near-interfacial V_O in an amorphous ZrO$_{2}$/Al$_{2}$O$_{3}$ bilayer, both layers amorphous, 4.1 Å from interface 1 in a-Al$_{2}$O$_{3}$, coordinated by 3 Al; HSE (remark: one site in one model; a nearby site is lower; a lower state of another sort isn't counted; includes a wider rearrangement of the stack; not converged with the cell's size; a lower structure may be missing; this method missed its lab check); transition level above valence band of amorphous ZrO2 (+2/+1): 4.17 eV; transition level below conduction band of amorphous ZrO2 (+2/+1): 0.89 eV; transition level above valence band of amorphous Al2O3 (+2/+1): 4.08 eV; transition level below conduction band of amorphous Al2O3 (+2/+1): 1.35 eV
near-interfacial V_O in an amorphous ZrO$_{2}$/SiO$_{2}$ bilayer, both layers amorphous, site in the amorphous SiO$_{2}$ film, 1.4 Å off interface 2, bonds to 2 silicon and 1 zirconium; TASK (remark: one site in one model; not converged with the cell's size; the same calculation in HSE06 missed its lab check); transition level above valence band of amorphous ZrO2 (0/-1): 4.58 eV